First-principles data

Q: What does PBEsol ΔSCF on r²SCAN+rVV10 geometries give for a surface Ru atom (bonded to H and 9 Ru; level with the adsorbate-free surface's top heavy atom; one of 6 alike) beside the adsorbed product of the step H2 → H* + H* (H2 dissociates at a bond to H) on bare Ru(0001) surface (adsorbate coverage of 0.99 per nm²) (remark: the product may have lower forms)?
A: The binding energy of the Ru 3d5/2 photoemission line (zero at the Fermi level, calibrated using one measured line) is 279.69 eV and the Ru 3d5/2 BE shift from the substrate signal is -0.30 eV.